Task: estimate the WC result for Ge2SeTe (Cm) (remark: doubtful).
Answer: harmonic average of the effective mass of holes over crystal directions 0.257 mₑ

Task: estimate the MACE-MPA-0+D3(BJ) (machine-learned potential) result for a neutral S-on-Te antisite in Ce2S2Te (P-3m1) (30-atom cell, from the pure elements).
Answer: E_f -0.6 eV

Task: estimate the B3LYP result for GeS₂ (Ibam).
Answer: computed bandgap energy 3.2 eV
Experiment gives GeS2 (phase not stated) a band gap of 3.4 eV.

Task: estimate the r2SCAN+rVV10 result for Ge3Sb2Se6 (Cm).
Answer: a-axis lattice constant 6.787 angstrom, length of lattice vector b 3.919 angstrom and c-axis length 20.73 angstrom